Simulation summary

SiH$_4$/CH$_3$-covered tetragonal WSi$_2$(112) (Si-terminated, 4.8 CH$_3$/nm²), supercell area of 1.24 nm² by rev-vdW-DF2 => Si-H bond length within the adsorbate 1.49 Å
SiH4 adsorbed on Si-terminated CoSi2(111) precovered with 1.3 iPr-amd per nm², 1.49 nm² cell, iPr-amd: N,N'-diisopropylacetamidinate by rev-vdW-DF2 => Si-H bond length within the adsorbate 1.49 Å